Simulation summary

Within DFT (PBEsol), Sr₂Ca₂Bi₂S (I4/mmm, no. 139) is found to have a c13 of 13.42 GPa, a c33 of 85.49 GPa, a c44 of 18.11 GPa, a Voigt-Reuss-Hill Poisson ratio ν_VRH of 0.228, a vL (polycrystal) of 3.749 km/s and a speed of sound (shear waves, polycrystal) of 2.225 km/s.

Within DFT (PBEsol), MgSc₂O (R3m, no. 160) is found to have a c13 of 36.36 GPa, a c33 of 154.9 GPa, a c44 of 10.88 GPa, a Voigt-Reuss-Hill Poisson ratio ν_VRH of 0.374, a vL (polycrystal) of 5.882 km/s and a speed of sound (shear waves, polycrystal) of 2.636 km/s.

Within DFT (PBEsol), HfPdCu (I4mm) is found to have a c13 of 121.2 GPa, a c33 of 310.0 GPa, a c44 of 68.23 GPa and a Voigt-Reuss-Hill Poisson ratio ν_VRH of 0.335.

Within rVV10, LiTlZnSe₂ (P3m1, no. 156) is found to have a c13 of 23.55 GPa, a c33 of 56.10 GPa, a c44 of 20.61 GPa and a Voigt-Reuss-Hill Poisson ratio ν_VRH of 0.285.

Ga2BP3 (P3m1) was studied in DFT (PBEsol), where its c13 equals 48.80 GPa, its c33 equals 239.8 GPa, its c44 equals 59.14 GPa, its Voigt-Reuss-Hill Poisson ratio ν_VRH equals 0.233, its theoretical Vickers hardness (Hv, empirical model) equals 9.834 GPa and its vL (polycrystal) equals 6.908 km/s.

Mn₃Cu₄Ge₂ (P6̄2m, no. 189) was studied in DFT (PBEsol), where its c13 equals 98.17 GPa, its c33 equals 190.8 GPa, its c44 equals 71.16 GPa, its maximum local spin moment equals 2.967 μB, its Voigt-Reuss-Hill Poisson ratio ν_VRH equals 0.298 and its vL (polycrystal) equals 5.165 km/s.

Within DFT (PBEsol), SrIrZn2 (R-3m) is found to have a c13 of 27.90 GPa, a c33 of 91.03 GPa, a c44 of 16.80 GPa, a Voigt-Reuss-Hill Poisson ratio ν_VRH of 0.364, a vL (polycrystal) of 3.533 km/s and a speed of sound (shear waves, polycrystal) of 1.632 km/s.

Within DFT (PBEsol), Ti2ZnSn (I4/mmm) is found to have a c13 of 93.23 GPa, a c33 of 182.8 GPa, a c44 of 103.0 GPa, a Voigt-Reuss-Hill Poisson ratio ν_VRH of 0.269, a vL (polycrystal) of 5.464 km/s and a speed of sound (shear waves, polycrystal) of 3.071 km/s.